Simulation summary

compound, case, functional, result
[TiF3(OH)2]⁻ anion in water, "trigonal-bipyramidal geometry, singlet state", ωB97M-V/SMD//B3LYP-D4 with no outer waters, lowest Ti–F Wiberg bond index 0.64; Ti–F Wiberg bond index (highest value) 0.69; Wiberg bond index (WBI) between Ti and the hydroxo ligand 0.88
[TiF2(OH)3(H2O)]⁻ anion in water, "distorted octahedral, S = 0", ωB97M-V/SMD//B3LYP-D4 with no outer waters, lowest Ti–F Wiberg bond index 0.58; Ti–F Wiberg bond index (highest value) 0.61; Ti–OH Wiberg bond index (min) 0.78; highest WBI among the Ti–OH bonds 0.90; Ti–O(water) Wiberg bond order 0.15